Computed values

Within rev-vdW-DF2, chd adsorbed on Mo(110) (chd: 1,3-cyclohexadiene) is found to have a shortest bond from adsorbate C to surface Mo of 2.18 Å, a shortest bond from adsorbate H to surface Mo of 2.11 Å, a longest C-C bond length within the adsorbate of 1.54 Å and a C-H bond length within the adsorbate of 1.15 Å.